| formula | case | theory | remark | result |
|---|---|---|---|---|
| free-standing (001) slab of tetragonal (P42/nmc) Hf0.5Zr0.5O2 with 6 cation layers | indexed on a 3.6 × 3.6 × 5.2 Å cell, Hf and Zr in alternate planes, with 1 HCl taken up on each face per 26 Å² cell | r2SCAN+rVV10 | not checked against measurements; the film left that phase as it relaxed, and what it became depends on the search | effective coordination number (ECoN) of cation layer 1, counted from the surface (average of the two surfaces) 5.4; effective coordination number (ECoN) of cation layer 2, counted from the surface (average of the two surfaces) 6.6; effective coordination number (ECoN) of cation layer 3, counted from the surface (average of the two surfaces) 6.6 |
| a free-standing (111) film of 5 cation layers cut from rhombohedral (R3) HfO2 | indexed on a 5.1 × 5.1 × 5.1 Å cell, with 1 × (OH⁻ added on the positive face and H⁺ added on the negative face) per 44 Å² cell, faces named by its polarization as cut | r2SCAN+rVV10 | not checked against measurements; the film left that phase as it relaxed, and what it became depends on the search | effective coordination number (ECN) in cation layer 1, counting from the positively polarised face 6.1; effective coordination number (ECN) in cation layer 2, counting from the positively polarised face 6.8; effective coordination number (ECN) in cation layer 3, counting from the positively polarised face 6.8; effective coordination number (ECN) in cation layer 4, counting from the positively polarised face 6.8; effective coordination number (ECN) in cation layer 5, counting from the positively polarised face 5.9 |
| a free-standing (001) film of 10 cation layers cut from rutile (P42/mnm) TiO2 | 2×2 cell, with 4 × (O replaced by NH) on each face per 84 Å² cell | r2SCAN+rVV10 | not checked against measurements | effective coordination number (ECoN) of cation layer 1, counted from the surface (average of the two surfaces) 3.8; effective coordination number (ECoN) of cation layer 2, counted from the surface (average of the two surfaces) 4.5; effective coordination number (ECoN) of cation layer 3, counted from the surface (average of the two surfaces) 5.75; effective coordination number (ECoN) of cation layer 4, counted from the surface (average of the two surfaces) 5.45; effective coordination number (ECoN) of cation layer 5, counted from the surface (average of the two surfaces) 5.8 |
| a free-standing (110) film of 8 cation layers cut from polar orthorhombic (Pca21) ZrO2 | polar axis c, with 3 × (O replaced by 2 F) on each face per 37 Å² cell | r2SCAN+rVV10 | not checked against measurements; it may have no barrier to the lower form; only metastable | effective coordination number (ECoN) of cation layer 1 from the higher-vacuum-level surface 5.8; effective coordination number (ECoN) of cation layer 2 from the higher-vacuum-level surface 6.5; effective coordination number (ECoN) of cation layer 3 from the higher-vacuum-level surface 6.8; effective coordination number (ECoN) of cation layer 4 from the higher-vacuum-level surface 6.4; effective coordination number (ECoN) of cation layer 5 from the higher-vacuum-level surface 6.5; effective coordination number (ECoN) of cation layer 6 from the higher-vacuum-level surface 6.7 |
| freestanding rutile-type SnO2 (P42/mnm) nanosheet with (101) faces and a thickness of 6 cation layers | with 3 HF taken up on each face per 27 Å² cell | r2SCAN+rVV10 | not checked against measurements | effective coordination number (ECoN) of cation layer 1, counted from the surface (average of the two surfaces) 5.9; effective coordination number (ECoN) of cation layer 2, counted from the surface (average of the two surfaces) 6.0; effective coordination number (ECoN) of cation layer 3, counted from the surface (average of the two surfaces) 6.0 |
| free-standing wz-AlN(11-20) (bulk space group P6_3mc, thickness of 10 cation layers) | with 1 H2O taken up on each face per 27 Å² cell | r2SCAN+rVV10 | not checked against measurements | effective coordination number (ECoN) of cation layer 1, counted from the surface (average of the two surfaces) 3.4; effective coordination number (ECoN) of cation layer 2, counted from the surface (average of the two surfaces) 4.0; effective coordination number (ECoN) of cation layer 3, counted from the surface (average of the two surfaces) 4.0; effective coordination number (ECoN) of cation layer 4, counted from the surface (average of the two surfaces) 4.0; effective coordination number (ECoN) of cation layer 5, counted from the surface (average of the two surfaces) 4.0 |
| a free-standing (11-20) film of 6 cation layers cut from α (corundum, R-3c) Ga2O3 | indexed on a 5.0 × 5.0 × 13.4 Å cell, with 2 H2O taken up on each face per 39 Å² cell | r2SCAN+rVV10 | not checked against measurements | effective coordination number (ECoN) of cation layer 1, counted from the surface (average of the two surfaces) 5.2; effective coordination number (ECoN) of cation layer 2, counted from the surface (average of the two surfaces) 5.6; effective coordination number (ECoN) of cation layer 3, counted from the surface (average of the two surfaces) 5.7 |
| free-standing rs-ZnO(110) (bulk space group Fm-3m, thickness of 5 cation layers) | bare | r2SCAN+rVV10 | not checked against measurements | effective coordination number (ECoN) of cation layer 1, counted from the surface (average of the two surfaces) 3.9; effective coordination number (ECoN) of cation layer 2, counted from the surface (average of the two surfaces) 5.8; effective coordination number (ECoN) of cation layer 3, counted from the surface (average of the two surfaces) 6.0 |